First-principles data

orthorhombic CsLaCdSe3 in #63
functional: HSE06 hybrid DFT
calculated least direct gap: 3.04 eV
calculated band gap with spin-orbit coupling: 2.91 eV

monoclinic CdAsP in #5
functional: derived from HSE06, and from the study of doping limits (r²SCAN+rVV10, against HSE06's band edges)
span between the two doping limits: 1.46 eV